LaAg2In3 (Immm)
functional: DFT-r2SCAN
width of the photon-energy range with hyperbolic dispersion: 0.00 eV
mean ε2 over 800–2500 nm (interband only, no Drude term): 53

monoclinic AcClO₄Se (C2/m, monoclinic)
functional: DFT-r2SCAN
formation energy per atom: -1.98 eV atom⁻¹

monoclinic BiSc₂Te₆Tl₃ (C2/m, monoclinic)
functional: r2SCAN+rVV10
electron density-of-states effective mass: 0.67 m₀
conduction band effective density of states N_c at 300 K: 1.4e+19 per cm³
energy separation to the next conduction band: 0.28 eV
hole eff. mass: 0.23 m₀
m*_DOS,h: 0.24 m₀
effective density of states at the valence band edge at 300 K: 2.9e+18 per cm³

Fe7Co2 (P-3m1)
functional: DFT-r2SCAN
magnetization: 2.49 T
P(E_F): -23 %